| Crystal | Space group | System | Theory | Density of states within about 0.2 eV of the Fermi level [states/eV per atom] |
|---|---|---|---|---|
| PdTeSe | P21/m | (010) surface, 5.9 Å film | DFT-HSE06 | 0.332 |